DFT results

* ZnGaInO<sub>4</sub> (No. 10), magnesium-oxygen pair (Mg<sub>Zn</sub>–O<sub>i</sub>), row-ordered Ga/Zn, charge state +1, S = 1/2, approximate Cs symmetry: PBEsol on HSE06 geometries total gallium spin population 0.00 electrons, total indium spin population 0.00 electrons, total magnesium spin population 0.00 electrons, total oxygen spin population 1.00 electrons, total zinc spin population 0.01 electrons
* wurtzite GaN (P63mc), interstitial N, charge +1, spin 1, about Cs symmetry: PBEsol on HSE06 geometries total gallium spin population 0.20 electrons, total nitrogen spin population 1.80 electrons